crystal & space group & case & method & remark & result \\
\hline
C$_5$As$_4$ & R3c, rhombohedral & - & BEEF-vdW & - & hole eff. mass (directional harmonic avg.) 1.581 m₀ \\
Mn-Zn-Al compound Mn$_2$Zn$_3$Al$_3$ & Pmmm, orthorhombic & - & MS-B86bl & - & net spin moment 0.7 μB per atom \\
Hf2SnS4Se2 & P3m1 & at 0.5 GPa & rev-vdW-DF2 & - & electron effective mass 0.46 m₀ \\
Pt5NiP & P4/mmm & - & LDA & doubtful: it includes the strain energy of another functional's geometry & ΔE$_f$ -0.2 eV per atom \\